Computed values

crystal, symmetry, system, theory, remark, result
VCrB₂, Amm2, +1.5% biaxial strain in the (001) plane, PET-OMAD-S (machine-learned potential), -, energy difference ΔE with respect to the unstrained lattice 7.006 meV per atom; avg. in-plane stress (+ = tension) 8.534 GPa
Sn3Si2, R3m, -0.8% uniaxial strain along [11-20], DFT (PBEsol), -, energy difference ΔE with respect to the unstrained lattice 0.482 meV per atom; uniaxial tensile stress (negative in compression) -0.607 GPa
NiAg₈In₅, Amm2, -0.5% biaxial strain in the (001) plane, PET-OMAD-S (machine-learned potential), -, energy difference ΔE with respect to the unstrained lattice 0.308 meV per atom; avg. in-plane stress (+ = tension) -0.556 GPa
VPd7, I4/mmm, +2% biaxial strain in the (110) plane, GFN1-xTB (tight binding), -, energy difference ΔE with respect to the unstrained lattice 7.200 meV per atom; avg. in-plane stress (+ = tension) 3.646 GPa
RbKCu4Cl4I2, Pm, +3% biaxial strain in the (100) plane, r2SCAN meta-GGA, -, energy difference ΔE with respect to the unstrained lattice 2.303 meV per atom; avg. in-plane stress (+ = tension) 0.464 GPa
Ge2Si3, Imma, -1% biaxial strain in the (010) plane, Tersoff (force field), -, energy difference ΔE with respect to the unstrained lattice 2.582 meV per atom; avg. in-plane stress (+ = tension) -1.997 GPa
ordered Ga₀.₄Al₀.₆As₀.₂Sb₀.₈, Cm, +1% uniaxial strain along [010], PET-OMat-S (machine-learned potential), -, energy difference ΔE with respect to the unstrained lattice 0.651 meV per atom; uniaxial tensile stress (negative in compression) 0.735 GPa
ScZr₂Rh₄Zn, R3̄m, -1.5% biaxial strain in the (11-20) plane, PET-MAD-S 1.6 (machine-learned potential), -, energy difference ΔE with respect to the unstrained lattice 5.431 meV per atom; avg. in-plane stress (+ = tension) -3.669 GPa
ScPt2Ga7, I4/mmm, "+2.4% biaxial strain in the (110) plane, other dimensions held", DFT (PBEsol), doubtful, energy difference ΔE with respect to the unstrained lattice 13.59 meV per atom
MnTe, P63/mmc, +1% biaxial strain in the (0001) plane, MACE-MPA-0 (machine-learned potential), -, energy difference ΔE with respect to the unstrained lattice 1.063 meV per atom; avg. in-plane stress (+ = tension) 0.709 GPa
Ru₃Ni, Pmm2, +1.5% biaxial strain in the (001) plane, CHGNet 0.3.0 (machine-learned potential), -, energy difference ΔE with respect to the unstrained lattice 4.653 meV per atom; avg. in-plane stress (+ = tension) 3.697 GPa
C40 chromium disilicide, -, "+2% uniaxial strain along [11-20], other dimensions held", SCAN+rVV10, -, energy difference ΔE with respect to the unstrained lattice 5.913 meV per atom; uniaxial tensile stress (negative in compression) 8.107 GPa
Ag₂ZnSiSe₂Te₂, C2, "+2% uniaxial strain along [100], other dimensions held", r2SCAN meta-GGA, -, energy difference ΔE with respect to the unstrained lattice 2.316 meV per atom; uniaxial tensile stress (negative in compression) 1.429 GPa
Si7Ge2Sn5, R3m, -2.4% biaxial strain in the (10-10) plane, PET-OMat-S (machine-learned potential), -, energy difference ΔE with respect to the unstrained lattice 12.13 meV per atom; avg. in-plane stress (+ = tension) -3.145 GPa
HgCdSeTe, P3m1, "+2.4% uniaxial strain along [1-100], other dimensions held", SOGGA, -, energy difference ΔE with respect to the unstrained lattice 3.156 meV per atom; uniaxial tensile stress (negative in compression) 1.498 GPa
ordered Hg₀.₃₇₅Zn₀.₆₂₅S₀.₇₅Te₀.₂₅, P3m1, +0.5% uniaxial strain along [0001], MACE-MPA-0 (machine-learned potential), -, energy difference ΔE with respect to the unstrained lattice 0.152 meV per atom; uniaxial tensile stress (negative in compression) 0.391 GPa